Simulation summary

When Al4NPAs2 (R3m) is calculated with DFT (PBEsol), the c44 is 34.37 GPa, the Poisson's ratio (Hill) is 0.342, the theoretical Vickers hardness (Hv, empirical model) is 4.669 GPa, the isotropic aggregate VP is 6.224 km/s, the speed of sound (shear waves, polycrystal) is 3.051 km/s and the Debye temperature from elastic constants is 382.9 K.
When hexagonal B₂NP (P6̄m2) is calculated with GFN1-xTB (tight binding) (remark: doubtful: it relaxed to a cell whose proportions differ from the given one's by over 8%), the c44 is 4.26 GPa and the Poisson's ratio (Hill) is 0.423.
When GaAlAsSb (R3m) is calculated with PET-MAD-S 1.6 (machine-learned potential), the c44 is 30.27 GPa.
We ran SevenNet-l3i5 (machine-learned potential) on Na2MnN2 (P-3m1) and found that its c44 is 5.77 GPa and its Poisson's ratio (Hill) is 0.330.
When trigonal ordered Ta₀.₅Nb₀.₅N (P3̄m1) is calculated with PET-OMat-S (machine-learned potential), the c44 is 208.0 GPa, the Poisson's ratio (Hill) is 0.254, the isotropic aggregate VP is 7.017 km/s, the speed of sound (shear waves, polycrystal) is 4.029 km/s and the Debye temperature from elastic constants is 598.8 K.
When trigonal TaSi₃C₄ (P3m1) is calculated with PET-OMat-S (machine-learned potential), the c44 is 72.70 GPa, the Poisson's ratio (Hill) is 0.258, the isotropic aggregate VP is 7.873 km/s, the speed of sound (shear waves, polycrystal) is 4.499 km/s and the Debye temperature from elastic constants is 660.7 K.
We ran PBE+D3(BJ) on tetragonal In₂NP (P4̄m2) and found that its c44 is 41.32 GPa, its Poisson's ratio (Hill) is 0.326, its theoretical Vickers hardness (Hv, empirical model) is 5.186 GPa, its isotropic aggregate VP is 4.891 km/s, its speed of sound (shear waves, polycrystal) is 2.485 km/s and its Debye temperature from elastic constants is 303.0 K.
Measurements on HfRh3 (Pm-3m) find a Debye temperature of 400 K (calorimetric, annealed 3 h at 1700 C). We ran DFT (LDA) on L12 HfRh₃ and found that its c44 is 177.2 GPa, its Poisson's ratio (Hill) is 0.280, its isotropic aggregate VP is 5.655 km/s, its speed of sound (shear waves, polycrystal) is 3.127 km/s and its Debye temperature from elastic constants is 426.2 K.
We ran MACE-MPA-0 (machine-learned potential) on Na2BiAsSnS6 (P3) and found that its c44 is 4.05 GPa, its Poisson's ratio (Hill) is 0.337, its isotropic aggregate VP is 3.182 km/s, its speed of sound (shear waves, polycrystal) is 1.579 km/s and its Debye temperature from elastic constants is 181.2 K.
We ran DFT (PBEsol) on cubic ZrHg₃ (Pm3̄m) and found that its c44 is 50.16 GPa, its Poisson's ratio (Hill) is 0.359, its isotropic aggregate VP is 3.244 km/s, its speed of sound (shear waves, polycrystal) is 1.520 km/s and its Debye temperature from elastic constants is 185.1 K.
When hexagonal Nb₅C₆ (P6₃/mcm) is calculated with SevenNet-l3i5 (machine-learned potential), the c44 is 112.3 GPa.
When Ga2AlAs3 (I-4m2) is calculated with GFN1-xTB (tight binding), the c44 is 36.44 GPa, the Poisson's ratio (Hill) is 0.294, the theoretical Vickers hardness (Hv, empirical model) is 4.257 GPa, the isotropic aggregate VP is 4.553 km/s, the speed of sound (shear waves, polycrystal) is 2.459 km/s and the Debye temperature from elastic constants is 286.4 K.